{"compound": "monoclinic (P21/c) ZrO2 with Y on 3.12% of the cation sites and H on 1.56% of the anion sites", "system": "stress-free, one quasi-random Zr31YO63H cell", "method": "LDA", "average low-frequency dielectric constant at constant strain": 19.1, "lowest principal clamped static permittivity ε^S": 15.8, "intermediate principal static κ at fixed strain": 20.0, "largest principal static dielectric constant at fixed strain": 21.7}
{"compound": "Si on As's site with added H near the interface of Al2O3 on As-terminated In0.5Ga0.5As(001)", "system": "interface 1 (Al2O3 on the upper As-terminated In0.5Ga0.5As(001) face), 3.8 Å into the In0.5Ga0.5As", "method": "HISS", "remark": "one site in one model; not checked against measurements", "hydrogen binding energy referenced to the free atom (Fermi energy at the In0.5Ga0.5As valence-band maximum, positive if favourable) [eV]": 2.83, "energy released on binding a free H atom with the Fermi level in the middle of the In0.5Ga0.5As band gap [eV]": 2.41, "binding energy relative to an isolated H atom with the Fermi level at the conduction band minimum of In0.5Ga0.5As (positive = bound) [eV]": 1.99}
{"compound": "amorphous phase of In-Ga-Zn-O with 2:3:1 cation stoichiometry", "system": "O atom (bonded to 3 In; to 3 In and 1 Zn without the defect; 2.33 Å from the defect) at an O vacancy (charge +2; the missing O was bonded to 4 In; nearest metals In at 2.0 Å, In at 2.3 Å, In at 2.3 Å, In at 2.4 Å and Ga at 3.8 Å)", "method": "r2SCAN", "remark": "such values missed their lab check; a learned potential made the glass; includes a lasting rearrangement of the glass", "electric quadrupole coupling constant C_Q of the O-17 nucleus [MHz]": 4.98, "η (EFG)": 0.32}
{"compound": "reactant complex of the gas-phase abstraction Sc(Me-amd)3 + OH → Sc(CH3NC(CH2)NCH3)(Me-amd)2 + H2O", "system": "doublet; Me-amd: N,N'-dimethylacetamidinate", "method": "ωB97X-D3(BJ)", "C–H distance (bond broken in the reaction) [Å]": 1.10, "MBO of the C–H bond that breaks in the reaction": 0.94, "r(O–H) for the bond made in the reaction [Å]": 3.82, "Mayer bond order for the oxygen–hydrogen bond established in the course of the reaction": 0.00}
{"compound": "HF2⁻-mediated Ge–Si bond breaking with NH4⁺ participation in the SiGe model compound Ge(OH)3-SiH3 in water", "system": "3 extra explicit H2O, [preassociated etchant] = 1 M, associative mechanism", "method": "ωB97M-V/C-PCM//B3LYP-D4", "remark": "this method missed its lab check", "reactant-complex free energy at 25 °C, referenced to the free reactants [kJ/mol]": 7.2, "ΔG of TS1 for Ge-F bond formation at 25 °C with respect to the separate reactants [kJ/mol]": 34.9, "Gibbs free energy of the intermediate (adduct) relative to the separated reactants at 25 °C [kJ/mol]": 24.7, "Gibbs free energy of TS2 (Ge–Si bond cleavage with 2 H transfers) relative to the separated reactants at 25 °C [kJ/mol]": 166.7, "product-complex free energy at 25 °C, referenced to the free reactants [kJ/mol]": 1.4}
{"compound": "reaction ZrCpCl3* → ZrCpCl2* + Cl* on Al-terminated D023-ZrAl3(110)", "method": "harmonic transition-state theory on r²SCAN+rVV10//rev-vdW-DF2", "remark": "the same calculation in rev-vdW-DF2 missed its lab check on barriers", "base-10 logarithm of the forward reaction rate constant in s⁻¹ at 200 °C": 11.4, "base-10 logarithm of the forward reaction rate constant in s⁻¹ at 300 °C": 11.6, "base-10 logarithm of the forward reaction rate constant in s⁻¹ at 400 °C": 11.7, "log10 of the site-normalized backward rate constant in s⁻¹ at unit coverages, 300 °C": 6.8, "log10 of the reactive sticking coefficient at 300 °C": 0.0}
{"compound": "indium arsenide", "space_group": "F-43m, No. 216", "system": "isobaric, 8 GPa hydrostatic pressure", "method": "RPBE", "length of lattice vector a [Å]": 5.984, "experimental value": "InAs (zincblende, F-43m) at ambient pressure: a = 6.058 Å (ambient conditions)"}
{"compound": "clean (-111) face of ZrO2 in the monoclinic phase", "system": "Cl atom (in Cl3Si; bonded to Si, and to Zr of the surface; Cl-Si 2.13 Å, Cl-surface Zr 3.11 Å) of the adsorbed product of the step SiCl3* → SiCl2* + Cl* (earlier: Si2Cl6 dissociates at its bond to SiCl3; SiCl3 = trichlorosilyl), θ = 0.75 nm⁻²", "method": "HSE06 ΔSCF on r²SCAN+rVV10 geometries", "remark": "not checked against measurements; the product may have lower forms", "ΔBE(Cl 2p3/2) vs. Cl bonded to Si in Si2Cl6(g) [eV]": -2.72}